We ran r2SCAN+rVV10 on melt-quenched amorphous Zr$_{0.41}$Si$_{0.33}$Hf$_{0.26}$O$_{2}$ (remark: a learned potential made the glass; this method failed its lab check; its conductivities tend to be low) and found that its thermal conductivity at 100 K from Allen-Feldman theory is 0.375 W/(m K), its thermal conductivity at 150 K from Allen-Feldman theory is 0.519 W/(m K), its thermal conductivity at 200 K from Allen-Feldman theory is 0.623 W/(m K), its thermal conductivity at 250 K from Allen-Feldman theory is 0.698 W/(m K), its thermal conductivity at 400 K from Allen-Feldman theory is 0.825 W/(m K) and its thermal conductivity at 500 K from Allen-Feldman theory is 0.867 W/(m K).

We ran r2SCAN+rVV10 on amorphous Sn52In20W18Zn10 oxide (remark: a learned potential made the glass; this method failed its lab check; its conductivities tend to be low) and found that its thermal conductivity at 600 K from Allen-Feldman theory is 0.770 W/(m K).

We ran r2SCAN+rVV10 on melt-quenched amorphous Nb$_{0.65}$La$_{0.18}$Bi$_{0.12}$Si$_{0.05}$O$_{2.175}$ (remark: a learned potential made the glass; this method failed its lab check; its conductivities tend to be low) and found that its thermal conductivity at 600 K from Allen-Feldman theory is 0.797 W/(m K).

When melt-quenched amorphous Ge$_{0.24}$Te$_{0.26}$Se$_{0.5}$ is calculated with r2SCAN+rVV10 (remark: a learned potential made the glass; this method failed its lab check; its conductivities tend to be low), the thermal conductivity at 600 K from Allen-Feldman theory is 0.127 W/(m K).

We ran r2SCAN+rVV10 on amorphous Sb30Si15Se55 (remark: a learned potential made the glass; this method failed its lab check; its conductivities tend to be low) and found that its thermal conductivity at 600 K from Allen-Feldman theory is 0.141 W/(m K).

When melt-quenched amorphous In$_{0.85}$Si$_{0.15}$O$_{1.575}$ is calculated with r2SCAN+rVV10 (remark: a learned potential made the glass; this method failed its lab check; its conductivities tend to be low), the thermal conductivity at 100 K from Allen-Feldman theory is 0.412 W/(m K), the thermal conductivity at 150 K from Allen-Feldman theory is 0.535 W/(m K), the thermal conductivity at 200 K from Allen-Feldman theory is 0.618 W/(m K), the thermal conductivity at 250 K from Allen-Feldman theory is 0.674 W/(m K), the thermal conductivity at 400 K from Allen-Feldman theory is 0.759 W/(m K) and the thermal conductivity at 500 K from Allen-Feldman theory is 0.784 W/(m K).

When melt-quenched amorphous Ge$_{0.48}$Te$_{0.29}$Se$_{0.23}$ is calculated with r2SCAN+rVV10 (remark: a learned potential made the glass; this method failed its lab check; its conductivities tend to be low), the thermal conductivity at 100 K from Allen-Feldman theory is 0.167 W/(m K), the thermal conductivity at 150 K from Allen-Feldman theory is 0.176 W/(m K), the thermal conductivity at 200 K from Allen-Feldman theory is 0.180 W/(m K), the thermal conductivity at 250 K from Allen-Feldman theory is 0.182 W/(m K), the thermal conductivity at 400 K from Allen-Feldman theory is 0.184 W/(m K) and the thermal conductivity at 500 K from Allen-Feldman theory is 0.184 W/(m K).

When melt-quenched amorphous Ge$_{0.46}$As$_{0.11}$Se$_{0.31}$S$_{0.12}$ is calculated with r2SCAN+rVV10 (remark: a learned potential made the glass; this method failed its lab check; its conductivities tend to be low), the thermal conductivity at 600 K from Allen-Feldman theory is 0.212 W/(m K).

We ran r2SCAN+rVV10 on melt-quenched amorphous Sb$_{0.13}$Te$_{0.87}$ (remark: a learned potential made the glass; this method failed its lab check; its conductivities tend to be low) and found that its thermal conductivity at 600 K from Allen-Feldman theory is 0.151 W/(m K).

We ran r2SCAN+rVV10 on amorphous Ge13Sb9Te78 (remark: a learned potential made the glass; this method failed its lab check; its conductivities tend to be low) and found that its thermal conductivity at 600 K from Allen-Feldman theory is 0.137 W/(m K).

When melt-quenched amorphous Ge$_{0.22}$As$_{0.47}$Se$_{0.31}$ is calculated with r2SCAN+rVV10 (remark: a learned potential made the glass; this method failed its lab check; its conductivities tend to be low), the thermal conductivity at 600 K from Allen-Feldman theory is 0.172 W/(m K).

We ran r2SCAN+rVV10 on melt-quenched amorphous Al$_{0.57}$Si$_{0.36}$Y$_{0.07}$O$_{1.68}$ (remark: a learned potential made the glass; this method failed its lab check; its conductivities tend to be low) and found that its thermal conductivity at 600 K from Allen-Feldman theory is 1.28 W/(m K).

When melt-quenched amorphous Si$_{0.75}$K$_{0.25}$O$_{1.625}$ is calculated with r2SCAN+rVV10 (remark: a learned potential made the glass; the cells have voids; this method failed its lab check; its conductivities tend to be low), the thermal conductivity at 600 K from Allen-Feldman theory is 0.780 W/(m K).

When melt-quenched amorphous Si–C–H (46 at.% Si, 46 at.% C and 8 at.% H, mass density 2.660 g cm⁻³) is calculated with r2SCAN+rVV10 (remark: a learned potential made the glass; this method failed its lab check; its conductivities tend to be low), the thermal conductivity at 100 K from Allen-Feldman theory is 0.523 W/(m K), the thermal conductivity at 150 K from Allen-Feldman theory is 0.840 W/(m K), the thermal conductivity at 200 K from Allen-Feldman theory is 1.07 W/(m K), the thermal conductivity at 250 K from Allen-Feldman theory is 1.22 W/(m K), the thermal conductivity at 400 K from Allen-Feldman theory is 1.46 W/(m K) and the thermal conductivity at 500 K from Allen-Feldman theory is 1.54 W/(m K).

When melt-quenched amorphous As$_{0.13}$Se$_{0.87}$ is calculated with r2SCAN+rVV10 (remark: a learned potential made the glass; this method failed its lab check; its conductivities tend to be low), the thermal conductivity at 100 K from Allen-Feldman theory is 0.128 W/(m K), the thermal conductivity at 150 K from Allen-Feldman theory is 0.134 W/(m K), the thermal conductivity at 200 K from Allen-Feldman theory is 0.137 W/(m K), the thermal conductivity at 250 K from Allen-Feldman theory is 0.138 W/(m K), the thermal conductivity at 400 K from Allen-Feldman theory is 0.139 W/(m K) and the thermal conductivity at 500 K from Allen-Feldman theory is 0.140 W/(m K).

When melt-quenched amorphous Ti$_{0.53}$Ta$_{0.3}$Al$_{0.17}$O$_{2.065}$ is calculated with r2SCAN+rVV10 (remark: a learned potential made the glass; this method failed its lab check; its conductivities tend to be low), the thermal conductivity at 600 K from Allen-Feldman theory is 1.09 W/(m K).

We ran r2SCAN+rVV10 on amorphous Hf67Al33 oxide (remark: a learned potential made the glass; this method failed its lab check; its conductivities tend to be low) and found that its thermal conductivity at 600 K from Allen-Feldman theory is 1.03 W/(m K).

We ran r2SCAN+rVV10 on amorphous Ge30Te50S20 (remark: a learned potential made the glass; this method failed its lab check; its conductivities tend to be low) and found that its thermal conductivity at 600 K from Allen-Feldman theory is 0.128 W/(m K).

We ran r2SCAN+rVV10 on melt-quenched amorphous Si–N (95 at.% Si and 5 at.% N, mass density 2.368 g cm⁻³) (remark: a learned potential made the glass; this method failed its lab check; its conductivities tend to be low) and found that its thermal conductivity at 100 K from Allen-Feldman theory is 0.461 W/(m K), its thermal conductivity at 150 K from Allen-Feldman theory is 0.612 W/(m K), its thermal conductivity at 200 K from Allen-Feldman theory is 0.697 W/(m K), its thermal conductivity at 250 K from Allen-Feldman theory is 0.747 W/(m K), its thermal conductivity at 400 K from Allen-Feldman theory is 0.814 W/(m K) and its thermal conductivity at 500 K from Allen-Feldman theory is 0.831 W/(m K).

We ran r2SCAN+rVV10 on melt-quenched amorphous Si$_{0.64}$Mg$_{0.29}$Al$_{0.07}$O$_{1.675}$ (remark: a learned potential made the glass; this method failed its lab check; its conductivities tend to be low) and found that its thermal conductivity at 600 K from Allen-Feldman theory is 1.20 W/(m K).

We ran r2SCAN+rVV10 on amorphous La79Zr21 oxide (remark: a learned potential made the glass; this method failed its lab check; its conductivities tend to be low) and found that its thermal conductivity at 600 K from Allen-Feldman theory is 0.817 W/(m K).

When amorphous Ca36B35Al29 oxide is calculated with r2SCAN+rVV10 (remark: a learned potential made the glass; this method failed its lab check; its conductivities tend to be low), the thermal conductivity at 600 K from Allen-Feldman theory is 0.938 W/(m K).

We ran r2SCAN+rVV10 on melt-quenched amorphous Si$_{0.31}$As$_{0.19}$Te$_{0.13}$Se$_{0.37}$ (remark: a learned potential made the glass; this method failed its lab check; its conductivities tend to be low) and found that its thermal conductivity at 600 K from Allen-Feldman theory is 0.154 W/(m K).

When melt-quenched amorphous Hf$_{0.31}$Y$_{0.29}$Zr$_{0.26}$Al$_{0.14}$O$_{1.785}$ is calculated with r2SCAN+rVV10 (remark: a learned potential made the glass; this method failed its lab check; its conductivities tend to be low), the thermal conductivity at 100 K from Allen-Feldman theory is 0.428 W/(m K), the thermal conductivity at 150 K from Allen-Feldman theory is 0.602 W/(m K), the thermal conductivity at 200 K from Allen-Feldman theory is 0.729 W/(m K), the thermal conductivity at 250 K from Allen-Feldman theory is 0.820 W/(m K), the thermal conductivity at 400 K from Allen-Feldman theory is 0.962 W/(m K) and the thermal conductivity at 500 K from Allen-Feldman theory is 1.01 W/(m K).

When melt-quenched amorphous In$_{0.35}$Sn$_{0.35}$Ge$_{0.3}$O$_{1.825}$ is calculated with r2SCAN+rVV10 (remark: a learned potential made the glass; this method failed its lab check; its conductivities tend to be low), the thermal conductivity at 600 K from Allen-Feldman theory is 0.822 W/(m K).

When amorphous Zr49Hf28Ta23 oxide is calculated with r2SCAN+rVV10 (remark: a learned potential made the glass; this method failed its lab check; its conductivities tend to be low), the thermal conductivity at 600 K from Allen-Feldman theory is 1.03 W/(m K).

When melt-quenched amorphous Ge$_{0.58}$Si$_{0.42}$O$_{2}$ is calculated with r2SCAN+rVV10 (remark: a learned potential made the glass; this method failed its lab check; its conductivities tend to be low), the thermal conductivity at 600 K from Allen-Feldman theory is 0.730 W/(m K).

When amorphous Sb25Se54Te21 is calculated with r2SCAN+rVV10 (remark: a learned potential made the glass; this method failed its lab check; its conductivities tend to be low), the thermal conductivity at 600 K from Allen-Feldman theory is 0.172 W/(m K).

When melt-quenched amorphous LaHfO$_{x}$N$_{y}$ (La:Hf = 56:44, O:N = 87:13) is calculated with r2SCAN+rVV10 (remark: a learned potential made the glass; this method failed its lab check; its conductivities tend to be low), the thermal conductivity at 600 K from Allen-Feldman theory is 0.821 W/(m K).

We ran r2SCAN+rVV10 on melt-quenched amorphous Ga$_{0.2}$Ge$_{0.18}$Se$_{0.12}$S$_{0.5}$ (remark: a learned potential made the glass; this method failed its lab check; its conductivities tend to be low) and found that its thermal conductivity at 100 K from Allen-Feldman theory is 0.191 W/(m K), its thermal conductivity at 150 K from Allen-Feldman theory is 0.214 W/(m K), its thermal conductivity at 200 K from Allen-Feldman theory is 0.227 W/(m K), its thermal conductivity at 250 K from Allen-Feldman theory is 0.234 W/(m K), its thermal conductivity at 400 K from Allen-Feldman theory is 0.243 W/(m K) and its thermal conductivity at 500 K from Allen-Feldman theory is 0.245 W/(m K).

When melt-quenched amorphous In$_{0.39}$Zn$_{0.36}$Sn$_{0.25}$O$_{1.45}$ is calculated with r2SCAN+rVV10 (remark: a learned potential made the glass; this method failed its lab check; its conductivities tend to be low), the thermal conductivity at 600 K from Allen-Feldman theory is 0.900 W/(m K).

We ran r2SCAN+rVV10 on melt-quenched amorphous Sn$_{0.15}$As$_{0.5}$Te$_{0.35}$ (remark: a learned potential made the glass; this method failed its lab check; its conductivities tend to be low) and found that its thermal conductivity at 600 K from Allen-Feldman theory is 0.156 W/(m K).